1. In2GaCrO6 (space group R3, rhombohedral): r²SCAN+U saturation magnetic polarisation J_s 0.32 T